Simulation summary

At the r²SCAN+rVV10 level, a top Ga atom (originally bonded to 6 F) carrying 2 CH3 (the surface has 2 F fewer) on GaF3(01-12) at its sixfold site (2.01 nm² cell) (remark: a state may be metastable) shows a Bader charge of the Ga atom of 1.74 e, a total Bader charge of the ligands of -0.54 e, an outward displacement of the Ga atom of 1.12 Å, a length of the Ga atom's shortest bond to the surface of 1.88 Å and a number of the Ga atom's remaining bonds to the surface of 3.